Relaxed structures from a DFT study of Mg on Si's site next to interstitial H in SiC (P63mc)

They can include metastable forms and reference structures, such as a clean host or a free molecule. Learned potentials proposed many of the starting structures, and made any amorphous part.

A periodic cell (C200HMgSi199, charge +1, net moment 2 μB), relaxed in HSE06:
401
Lattice="15.3642 0 0 -7.6821 13.3058 0 0 0 20.1129" pbc="T T T"
Si -3.073 5.323 -0.001
Si -0.001 5.323 -0.002
Si 9.22 5.323 -0.001
Si -4.609 7.984 -0.001
Si -1.537 7.984 -0.001
Si 7.683 7.984 -0.002
Si -6.146 10.644 -0.002
Si -3.073 10.644 -0.001
Si 6.146 10.645 -0.002
C -0.001 -0.001 1.882
C 3.073 -0.001 1.884
C 6.147 -0.001 1.883
C 9.22 0 1.882
C 12.292 0 1.884
C -1.537 2.662 1.883
C 1.536 2.661 1.884
C 4.61 2.661 1.883
C 7.683 2.661 1.883
C 10.756 2.662 1.883
C -3.072 5.323 1.885
C 0 5.323 1.884
C 3.073 5.323 1.884
C 6.147 5.323 1.884
C 9.22 5.323 1.884
C -4.609 7.983 1.885
C -1.536 7.983 1.885
C 1.536 7.984 1.883
C 4.61 7.985 1.882
C 7.683 7.984 1.884
C -6.145 10.644 1.884
C -3.072 10.644 1.884
C 0 10.644 1.883
C 3.073 10.645 1.884
C 6.146 10.645 1.884
Si -0.003 1.772 2.506
Si 3.074 1.774 2.507
Si 6.148 1.773 2.506
Si 9.221 1.773 2.508
Si 12.291 1.774 2.51
Si -1.536 4.436 2.512
Si 1.535 4.436 2.508
Si 4.611 4.435 2.507
Si 7.684 4.436 2.509
Si 10.756 4.435 2.512
Si -3.072 7.097 2.513
Si 0 7.097 2.512
Si 3.073 7.1 2.506
Si 6.146 7.099 2.508
Si 9.219 7.097 2.512
Si -4.609 9.757 2.512
Si -1.536 9.757 2.512
Si 1.537 9.758 2.51
Si 4.61 9.759 2.511
Si 7.682 9.758 2.511
Si -6.147 12.418 2.508
Si -3.072 12.417 2.509
Si 0.002 12.418 2.508
Si 3.074 12.419 2.511
Si 6.145 12.418 2.511
C -0.005 1.771 4.397
C 3.075 1.773 4.403
C 6.15 1.772 4.401
C 9.223 1.772 4.399
C 12.291 1.773 4.402
C -1.535 4.435 4.406
C 1.537 4.435 4.401
C 4.611 4.434 4.403
C 7.684 4.435 4.402
C 10.756 4.435 4.405
C -3.072 7.096 4.406
C 0.001 7.096 4.406
C 3.074 7.103 4.397
C 6.146 7.1 4.401
C 9.219 7.097 4.405
C -4.609 9.758 4.405
C -1.535 9.757 4.405
C 1.538 9.759 4.402
C 4.61 9.759 4.404
C 7.682 9.758 4.403
C -6.148 12.417 4.4
C -3.072 12.418 4.402
C 0.004 12.417 4.399
C 3.074 12.418 4.403
C 6.145 12.418 4.404
Si 12.291 -0.001 5.023
Si 1.528 2.656 5.005
Si 4.616 2.657 5.011
Si 7.69 2.659 5.012
Si 10.757 2.66 5.022
Si 13.825 2.659 5.019
Si -3.072 5.323 5.025
Si 0.001 5.322 5.024
Si 3.074 5.332 5.005
Si 6.149 5.327 5.012
Si 9.221 5.323 5.023
Si -4.609 7.983 5.024
Si -1.536 7.983 5.025
Si 1.537 7.987 5.019
Si 4.61 7.987 5.021
Si 7.683 7.985 5.022
Si -6.146 10.643 5.022
Si -3.072 10.643 5.023
Si 0.002 10.644 5.022
Si 3.074 10.646 5.023
Si 6.146 10.645 5.023
Si -4.612 13.301 5.012
Si -1.53 13.301 5.012
Si 1.539 13.304 5.022
Si 7.68 13.304 5.021
C 12.291 -0.001 6.911
C 1.531 2.652 6.891
C 4.626 2.652 6.927
C 7.696 2.655 6.898
C 10.757 2.659 6.909
C 13.822 2.656 6.908
C -3.072 5.322 6.913
C 0.003 5.321 6.917
C 3.078 5.332 6.891
C 6.148 5.333 6.899
C 9.22 5.322 6.912
C -4.609 7.983 6.912
C -1.535 7.983 6.913
C 1.538 7.991 6.908
C 4.61 7.987 6.911
C 7.682 7.986 6.91
C -3.072 10.644 6.912
C 0.003 10.644 6.909
C 3.074 10.646 6.911
C 6.145 10.645 6.911
C 9.217 10.644 6.91
C -4.617 13.299 6.899
C -1.523 13.297 6.898
C 1.54 13.304 6.91
C 7.68 13.304 6.911
Si 3.076 3.546 7.441
Si 1.533 0.881 7.531
Si 4.616 0.851 7.511
Si 7.688 0.884 7.534
Si 10.756 0.886 7.54
Si 13.824 0.884 7.54
Si -0.016 3.54 7.532
Si 9.226 3.548 7.538
Si 12.288 3.548 7.539
Si 6.181 3.561 7.511
Si -1.538 6.21 7.542
Si 1.535 6.228 7.532
Si 4.613 6.215 7.531
Si 7.688 6.215 7.536
Si 10.756 6.21 7.54
Si -3.073 8.869 7.54
Si -0.001 8.874 7.539
Si 3.074 8.876 7.54
Si 6.147 8.874 7.539
Si 9.219 8.87 7.538
Si -4.611 11.524 7.536
Si -1.532 11.526 7.538
Si 1.538 11.531 7.54
Si 4.609 11.532 7.54
Si 7.68 11.53 7.539
H 1.916 4.217 8.902
C 2.79 3.711 9.307
C 4.606 0.678 9.369
C 1.528 0.873 9.432
C 7.683 0.887 9.43
C 10.755 0.886 9.433
C 13.821 0.885 9.434
C -0.043 3.54 9.442
C 9.239 3.55 9.432
C 12.281 3.551 9.432
C 6.325 3.656 9.369
C -1.541 6.213 9.434
C 4.617 6.224 9.432
C 7.697 6.23 9.43
C 10.756 6.212 9.433
C 1.522 6.251 9.442
C -3.074 8.869 9.433
C -0.007 8.879 9.432
C 3.071 8.877 9.434
C 6.146 8.877 9.433
C 9.22 8.87 9.431
C -4.619 11.509 9.43
C -1.527 11.513 9.432
C 1.537 11.533 9.433
C 4.608 11.533 9.433
C 7.677 11.529 9.433
Mg 4.517 2.715 9.958
Si 1.452 2.614 10.089
Si 7.712 2.654 10.066
Si 10.76 2.657 10.059
Si 13.797 2.657 10.061
Si -0.017 5.332 10.067
Si 9.224 5.324 10.057
Si 12.287 5.323 10.057
Si 3.072 5.419 10.089
Si 6.158 5.361 10.071
Si -4.609 7.984 10.057
Si -1.539 7.987 10.057
Si 1.525 8.013 10.061
Si 4.611 8.003 10.059
Si 7.682 7.999 10.061
Si -3.071 10.639 10.057
Si 0.007 10.643 10.059
Si 6.141 10.648 10.057
Si 9.206 10.638 10.061
Si 3.073 10.65 10.057
Si -4.636 13.276 10.071
Si -1.515 13.284 10.066
Si 1.54 13.304 10.057
Si 4.605 13.303 10.057
Si 7.666 13.295 10.059
C 9.218 0.001 11.943
C 12.289 0 11.943
C 7.686 2.662 11.946
C 10.755 2.661 11.944
C 13.821 2.66 11.946
C -3.074 5.323 11.942
C -0.002 5.324 11.947
C 6.149 5.332 11.949
C 9.218 5.324 11.942
C -4.61 7.984 11.942
C -1.537 7.985 11.942
C 1.534 7.99 11.946
C 4.609 7.988 11.944
C 7.682 7.988 11.944
C -3.074 10.645 11.942
C 0 10.645 11.944
C 3.072 10.647 11.943
C 6.144 10.646 11.943
C 9.215 10.643 11.944
C -4.616 13.299 11.949
C -1.535 13.303 11.946
C 7.678 13.304 11.944
C 1.529 2.656 11.952
C 3.074 5.331 11.952
C 4.608 2.662 12.117
Si -0.015 1.768 12.583
Si 3.054 1.757 12.59
Si 6.162 1.765 12.586
Si 9.223 1.773 12.577
Si 12.287 1.772 12.578
Si -1.542 4.435 12.576
Si 1.531 4.439 12.577
Si 7.686 4.437 12.576
Si 10.755 4.436 12.573
Si 4.615 4.461 12.59
Si -3.074 7.097 12.572
Si -0.002 7.101 12.576
Si 3.07 7.113 12.583
Si 6.147 7.108 12.579
Si 9.219 7.098 12.573
Si -4.611 9.757 12.573
Si -1.537 9.758 12.573
Si 1.536 9.763 12.578
Si 4.608 9.763 12.575
Si 7.679 9.76 12.577
Si -6.155 12.412 12.579
Si -3.072 12.415 12.576
Si 0.004 12.416 12.577
Si 3.072 12.42 12.574
Si 6.14 12.418 12.575
C -0.004 1.774 14.468
C 3.065 1.769 14.481
C 6.154 1.77 14.481
C 9.22 1.774 14.466
C 12.29 1.774 14.466
C -1.538 4.436 14.465
C 1.536 4.436 14.464
C 4.61 4.445 14.481
C 7.682 4.436 14.466
C 10.754 4.436 14.463
C -3.073 7.097 14.463
C -0.001 7.098 14.465
C 3.071 7.101 14.468
C 6.146 7.1 14.467
C 9.218 7.097 14.463
C -4.61 9.758 14.463
C -1.537 9.758 14.463
C 1.536 9.759 14.466
C 4.608 9.759 14.465
C 7.681 9.759 14.465
C -6.149 12.417 14.467
C -3.073 12.419 14.466
C 0.001 12.418 14.466
C 3.072 12.42 14.464
C 6.144 12.419 14.465
Si 9.219 0 15.088
Si 12.29 0 15.088
Si 1.529 2.662 15.093
Si 4.611 2.661 15.086
Si 7.688 2.662 15.092
Si 10.755 2.662 15.088
Si 13.824 2.662 15.089
Si -3.074 5.324 15.086
Si -0.003 5.324 15.087
Si 3.069 5.328 15.093
Si 6.151 5.329 15.093
Si 9.22 5.324 15.087
Si -4.61 7.984 15.086
Si -1.538 7.984 15.086
Si 1.534 7.987 15.089
Si 4.609 7.987 15.09
Si 7.683 7.986 15.088
Si -3.073 10.643 15.087
Si -0.001 10.644 15.088
Si 3.072 10.646 15.088
Si 6.144 10.646 15.088
Si 9.217 10.643 15.088
Si -4.612 13.298 15.093
Si -1.534 13.301 15.092
Si 7.679 13.304 15.09
C -0.001 0 16.972
C 3.072 -0.001 16.975
C 6.146 -0.001 16.975
C 9.218 0 16.972
C 12.291 0 16.972
C -1.537 2.662 16.972
C 1.535 2.662 16.974
C 4.609 2.662 16.971
C 7.683 2.662 16.975
C 10.755 2.662 16.972
C -3.073 5.323 16.971
C 0 5.323 16.971
C 3.072 5.324 16.974
C 6.147 5.324 16.975
C 9.219 5.323 16.971
C -4.609 7.984 16.97
C -1.537 7.984 16.971
C 1.536 7.984 16.972
C 4.609 7.985 16.973
C 7.682 7.984 16.972
C -6.146 10.644 16.972
C -3.073 10.644 16.971
C -0.001 10.645 16.972
C 3.073 10.645 16.972
C 6.145 10.645 16.971
Si 1.535 0.887 17.601
Si 4.609 0.887 17.601
Si 7.683 0.887 17.601
Si 10.755 0.888 17.6
Si 13.827 0.887 17.601
Si -0.002 3.55 17.602
Si 3.073 3.549 17.601
Si 6.146 3.549 17.601
Si 9.22 3.55 17.602
Si 12.291 3.549 17.6
Si -1.537 6.21 17.6
Si 1.534 6.211 17.602
Si 4.609 6.211 17.601
Si 7.684 6.211 17.602
Si 10.755 6.21 17.6
Si -3.073 8.87 17.6
Si -0.001 8.871 17.6
Si 3.072 8.872 17.601
Si 6.146 8.872 17.601
Si 9.219 8.871 17.6
Si -4.609 11.53 17.602
Si -1.537 11.53 17.602
Si 1.536 11.532 17.6
Si 4.609 11.532 17.601
Si 7.682 11.531 17.601
C 1.536 0.887 19.491
C 4.609 0.887 19.491
C 7.682 0.887 19.491
C 10.755 0.888 19.491
C 13.828 0.888 19.491
C 0 3.549 19.492
C 3.073 3.549 19.491
C 6.146 3.549 19.491
C 9.219 3.549 19.492
C 12.291 3.549 19.491
C -1.537 6.21 19.491
C 1.536 6.21 19.492
C 4.609 6.21 19.491
C 7.683 6.21 19.492
C 10.755 6.21 19.491
C -3.073 8.87 19.491
C -0.001 8.871 19.491
C 3.073 8.871 19.491
C 6.146 8.871 19.491
C 9.219 8.87 19.491
C -4.609 11.531 19.492
C -1.537 11.531 19.492
C 1.536 11.532 19.491
C 4.609 11.532 19.491
C 7.682 11.531 19.491
Si -0.001 -0.001 20.11
Si 3.073 0 20.11
Si 6.146 -0.001 20.11
Si 9.219 0 20.11
Si 12.291 0 20.111
Si -1.537 2.662 20.11
Si 1.536 2.661 20.11
Si 4.61 2.661 20.109
Si 7.683 2.662 20.11
Si 10.756 2.662 20.111
Si 3.073 5.323 20.11
Si 6.146 5.323 20.11
Si 1.536 7.984 20.11
Si 4.61 7.985 20.11
Si 0 10.644 20.111
Si 3.073 10.645 20.111

A periodic cell (C200HMgSi199, net moment 1 μB), relaxed in HSE06:
401
Lattice="15.3642 0 0 -7.6821 13.3058 0 0 0 20.1129" pbc="T T T"
Si 3.071 -0.001 -0.002
Si 6.145 0 0.001
Si 9.219 0.001 -0.002
Si 1.534 2.662 0
Si 4.608 2.661 0.003
Si 7.682 2.662 0.001
Si 10.755 2.661 -0.001
Si -3.072 5.322 -0.001
Si -0.001 5.323 -0.001
Si 3.071 5.324 0.003
Si 6.145 5.323 0.003
Si 9.218 5.323 0.001
Si -4.609 7.984 -0.001
Si -1.536 7.983 -0.001
Si 1.536 7.984 -0.001
Si 4.608 7.985 0
Si 7.681 7.985 -0.001
Si -6.146 10.644 -0.002
Si -3.074 10.643 -0.001
Si 0 10.644 -0.001
C 0.001 -0.001 1.882
C 6.146 0 1.886
C 9.22 -0.001 1.884
C -1.534 2.661 1.881
C 1.536 2.661 1.884
C 4.61 2.66 1.888
C 7.683 2.66 1.886
C 10.757 2.66 1.884
C -3.071 5.322 1.884
C 0.001 5.322 1.885
C 3.073 5.322 1.887
C 6.147 5.321 1.888
C 9.219 5.322 1.887
C -4.608 7.983 1.883
C -1.535 7.983 1.885
C 1.537 7.983 1.885
C 4.609 7.983 1.884
C 7.682 7.984 1.882
C -6.145 10.644 1.883
C -3.073 10.642 1.883
C 0.001 10.643 1.884
C 3.074 10.642 1.881
C 6.146 10.644 1.882
C -4.611 13.304 1.882
C 4.612 13.304 1.878
Si 0.001 1.773 2.511
Si 3.071 1.772 2.511
Si 6.148 1.775 2.516
Si 9.219 1.775 2.513
Si 12.296 1.771 2.506
Si -1.535 4.434 2.513
Si 1.537 4.434 2.515
Si 4.609 4.435 2.515
Si 7.683 4.432 2.517
Si 10.758 4.435 2.511
Si -3.072 7.096 2.513
Si 0.001 7.095 2.514
Si 3.074 7.096 2.515
Si 6.147 7.097 2.512
Si 9.219 7.098 2.51
Si -4.609 9.757 2.512
Si -1.536 9.756 2.512
Si 1.538 9.756 2.512
Si 4.611 9.756 2.511
Si 7.683 9.757 2.512
Si -6.146 12.417 2.512
Si -3.076 12.416 2.508
Si 0.001 12.416 2.509
Si 3.078 12.416 2.506
Si 6.148 12.417 2.51
C 0.003 1.771 4.402
C 3.071 1.77 4.398
C 6.151 1.774 4.41
C 9.221 1.773 4.407
C 12.301 1.768 4.393
C -1.534 4.434 4.405
C 1.538 4.434 4.406
C 4.61 4.434 4.404
C 7.685 4.431 4.412
C 10.759 4.434 4.4
C -3.071 7.095 4.405
C 0.002 7.095 4.406
C 3.075 7.095 4.407
C 6.148 7.098 4.4
C 9.22 7.101 4.397
C -4.609 9.756 4.403
C -1.535 9.756 4.404
C 1.539 9.756 4.404
C 4.613 9.755 4.402
C 7.684 9.756 4.403
C -6.145 12.416 4.403
C -3.078 12.414 4.396
C 0.002 12.416 4.399
C 3.083 12.413 4.394
C 6.15 12.415 4.401
Si -1.531 2.658 5.023
Si 1.538 2.658 5.025
Si 4.604 2.657 5.019
Si 7.687 2.659 5.046
Si 10.769 2.656 5.011
Si -3.07 5.321 5.027
Si 0.002 5.32 5.028
Si 3.075 5.32 5.03
Si 6.147 5.325 5.022
Si 9.223 5.329 5.015
Si -4.608 7.983 5.025
Si -1.535 7.982 5.027
Si 1.539 7.981 5.027
Si 4.612 7.982 5.026
Si 7.684 7.983 5.025
Si -6.145 10.643 5.025
Si -3.074 10.642 5.022
Si 0.002 10.642 5.023
Si 3.078 10.641 5.021
Si 6.149 10.642 5.025
Si -7.68 13.303 5.024
Si -4.611 13.303 5.023
Si -1.543 13.299 5.006
Si 1.548 13.298 5.004
Si 4.616 13.303 5.02
C -1.526 2.657 6.907
C 1.537 2.657 6.91
C 4.596 2.652 6.894
C 10.785 2.65 6.882
C -3.069 5.321 6.914
C 0.003 5.321 6.914
C 3.076 5.32 6.917
C 6.147 5.332 6.897
C 9.226 5.341 6.887
C -4.606 7.986 6.91
C -1.534 7.983 6.913
C 1.539 7.982 6.913
C 4.613 7.983 6.911
C 7.685 7.982 6.911
C -6.145 10.642 6.912
C -3.075 10.641 6.909
C 0.002 10.642 6.912
C 3.081 10.638 6.907
C 6.15 10.641 6.911
C -7.679 13.302 6.91
C -4.611 13.301 6.91
C -1.554 13.289 6.884
C 1.56 13.287 6.882
C 4.618 13.301 6.907
C 7.693 2.659 6.967
Si 7.685 0.82 7.473
Si 1.537 0.885 7.541
Si 4.605 0.886 7.534
Si 10.766 0.886 7.527
Si 13.834 0.885 7.538
Si 0.005 3.545 7.542
Si 3.069 3.544 7.547
Si 12.309 3.545 7.542
Si 6.096 3.57 7.543
Si 9.295 3.581 7.522
Si -1.533 6.208 7.543
Si 1.54 6.207 7.544
Si 4.612 6.211 7.548
Si 7.686 6.205 7.539
Si 10.76 6.215 7.546
Si -3.072 8.869 7.54
Si 0.003 8.867 7.541
Si 3.078 8.867 7.54
Si 6.149 8.868 7.542
Si 9.22 8.869 7.542
Si -4.61 11.529 7.54
Si -1.541 11.522 7.536
Si 1.547 11.519 7.531
Si 4.615 11.528 7.538
Si 7.685 11.529 7.54
C 7.684 0.568 9.326
C 9.448 3.663 9.344
C 1.534 0.885 9.434
C 4.602 0.887 9.43
C 10.766 0.89 9.423
C 13.836 0.885 9.432
C 0.008 3.549 9.433
C 3.04 3.543 9.44
C 12.349 3.546 9.432
C 5.985 3.625 9.376
C -1.529 6.213 9.434
C 1.538 6.211 9.435
C 4.601 6.232 9.44
C 7.686 6.204 9.432
C 10.775 6.243 9.438
C -3.068 8.875 9.432
C 0.003 8.869 9.433
C 3.074 8.87 9.432
C 6.149 8.871 9.434
C 9.219 8.872 9.435
C -4.613 11.531 9.434
C -1.549 11.507 9.432
C 1.555 11.5 9.426
C 4.616 11.53 9.432
C 7.684 11.53 9.433
Mg 7.758 2.62 9.566
Si 4.591 2.677 10.049
Si 10.8 2.685 10.036
Si 6.136 5.319 10.048
Si 9.24 5.329 10.048
Si 3.066 -0.001 10.055
Si 12.301 0 10.05
Si -1.513 2.661 10.056
Si 1.527 2.66 10.058
Si -3.065 5.324 10.05
Si 0.004 5.322 10.054
Si 3.074 5.321 10.054
Si -4.604 7.996 10.058
Si -1.534 7.984 10.055
Si 1.539 7.982 10.055
Si 4.61 7.99 10.058
Si 7.684 7.977 10.054
Si -3.087 10.637 10.06
Si 0.002 10.639 10.055
Si 3.091 10.633 10.058
Si 6.151 10.642 10.055
Si 9.216 10.643 10.056
Si -7.68 13.302 10.055
Si -1.578 13.281 10.072
Si 1.582 13.27 10.059
H 7.179 2.946 11.176
C -0.001 0 11.942
C 3.069 0 11.944
C 9.216 0.003 11.936
C 12.291 0.002 11.938
C -1.534 2.661 11.943
C 1.53 2.66 11.946
C 10.757 2.667 11.93
C -3.073 5.324 11.94
C 0 5.323 11.942
C 3.073 5.322 11.944
C 9.215 5.323 11.948
C -4.609 7.988 11.945
C -1.536 7.986 11.941
C 1.536 7.986 11.942
C 4.607 7.989 11.945
C 7.681 7.983 11.943
C -6.147 10.645 11.943
C -3.077 10.645 11.945
C -0.001 10.648 11.94
C 3.074 10.647 11.943
C 6.145 10.646 11.942
C 6.138 0.005 11.955
C 4.603 2.66 11.951
C 6.146 5.324 11.951
C 7.632 2.683 12.124
Si -0.003 1.774 12.575
Si 3.064 1.777 12.574
Si 6.096 1.758 12.65
Si 9.225 1.78 12.551
Si 12.29 1.777 12.567
Si -1.537 4.436 12.569
Si 1.535 4.436 12.571
Si 4.608 4.436 12.579
Si 10.754 4.44 12.57
Si 7.68 4.484 12.643
Si -3.073 7.097 12.57
Si 0 7.097 12.57
Si 3.073 7.097 12.571
Si 6.142 7.1 12.572
Si 9.22 7.099 12.572
Si -4.613 9.758 12.575
Si -1.538 9.758 12.571
Si 1.536 9.759 12.57
Si 4.61 9.76 12.574
Si 7.681 9.757 12.571
Si -6.149 12.419 12.572
Si -3.082 12.415 12.579
Si -0.004 12.42 12.572
Si 3.076 12.421 12.572
Si 6.145 12.42 12.57
C -0.005 1.774 14.466
C 3.065 1.775 14.469
C 6.122 1.765 14.516
C 9.208 1.782 14.451
C 12.286 1.777 14.46
C -1.538 4.437 14.462
C 1.534 4.436 14.464
C 4.608 4.436 14.474
C 10.751 4.439 14.465
C 7.68 4.459 14.512
C -3.074 7.098 14.463
C -0.001 7.098 14.462
C 3.071 7.098 14.464
C 6.141 7.102 14.467
C 9.218 7.101 14.466
C -4.612 9.759 14.466
C -1.538 9.759 14.463
C 1.534 9.76 14.462
C 4.606 9.762 14.465
C 7.68 9.759 14.463
C -6.149 12.419 14.464
C -3.078 12.417 14.469
C -0.006 12.423 14.465
C 3.068 12.423 14.462
C 6.142 12.421 14.462
Si 3.067 0.001 15.088
Si 9.213 0.007 15.081
Si 12.289 0.003 15.083
Si 15.361 0.001 15.085
Si 1.53 2.663 15.087
Si 4.593 2.664 15.107
Si 7.673 2.667 15.096
Si 10.749 2.665 15.081
Si 13.823 2.663 15.083
Si -3.074 5.324 15.084
Si -0.002 5.324 15.084
Si 3.07 5.324 15.088
Si 6.136 5.334 15.105
Si 9.223 5.333 15.104
Si -4.61 7.986 15.086
Si -1.538 7.984 15.084
Si 1.534 7.985 15.084
Si 4.606 7.987 15.086
Si 7.68 7.986 15.086
Si -3.076 10.643 15.087
Si -0.002 10.646 15.085
Si 3.07 10.648 15.084
Si 6.144 10.647 15.084
Si 9.216 10.646 15.085
Si -1.545 13.298 15.106
C 3.07 0.001 16.973
C 9.215 0.004 16.968
C 12.289 0.002 16.968
C 15.362 0.001 16.97
C 1.533 2.663 16.973
C 4.601 2.664 16.986
C 7.679 2.663 16.979
C 10.751 2.663 16.968
C 13.825 2.663 16.969
C -3.074 5.324 16.971
C -0.002 5.324 16.97
C 3.069 5.324 16.974
C 6.139 5.327 16.985
C 9.221 5.327 16.984
C -4.61 7.984 16.972
C -1.537 7.985 16.97
C 1.534 7.985 16.97
C 4.606 7.986 16.972
C 7.68 7.985 16.972
C -6.148 10.645 16.971
C -3.074 10.644 16.973
C -0.002 10.646 16.971
C 3.07 10.647 16.969
C 6.144 10.646 16.97
C -1.539 13.301 16.985
Si 1.533 0.888 17.6
Si 4.605 0.887 17.606
Si 7.68 0.888 17.604
Si 10.753 0.889 17.597
Si 13.826 0.888 17.597
Si -0.003 3.55 17.599
Si 12.289 3.549 17.598
Si 3.067 3.552 17.607
Si 6.141 3.551 17.607
Si 9.217 3.55 17.604
Si -1.537 6.21 17.599
Si 1.534 6.211 17.6
Si 4.604 6.213 17.607
Si 7.681 6.212 17.606
Si 10.757 6.212 17.605
Si -3.074 8.871 17.6
Si -0.001 8.871 17.599
Si 3.07 8.872 17.599
Si 6.144 8.872 17.599
Si 9.218 8.871 17.6
Si -4.611 11.532 17.6
Si -1.538 11.529 17.606
Si 1.534 11.534 17.598
Si 4.608 11.533 17.597
Si 7.68 11.532 17.599
C 1.535 0.888 19.49
C 4.608 0.887 19.495
C 7.682 0.887 19.494
C 10.754 0.887 19.489
C 13.827 0.888 19.488
C -0.001 3.549 19.49
C 3.07 3.55 19.496
C 6.145 3.549 19.496
C 9.218 3.548 19.494
C 12.29 3.549 19.489
C -1.536 6.21 19.49
C 1.535 6.21 19.491
C 4.607 6.21 19.496
C 7.681 6.21 19.495
C 10.756 6.21 19.495
C -3.072 8.87 19.49
C 0 8.87 19.49
C 3.071 8.871 19.49
C 6.144 8.871 19.49
C 9.219 8.871 19.491
C -4.61 11.531 19.491
C -1.537 11.53 19.495
C 1.536 11.533 19.489
C 4.609 11.531 19.488
C 7.682 11.532 19.49
Si -0.001 0 20.11
Si 12.292 0 20.107
Si -1.537 2.662 20.109
Si 3.072 10.644 20.109
Si 6.145 10.645 20.11
